Calculated properties

Formula	Space group	Theory	Remark	ΔE$_{mix}$ vs. Cm Sn$_3$Si$_5$ and Cm Ge$_3$Si$_5$ [meV per atom]
monoclinic ordered Sn$_{0.125}$Ge$_{0.25}$Si$_{0.625}$	Cm	SCAN	doubtful: it includes the strain energy of another functional's geometry	19.67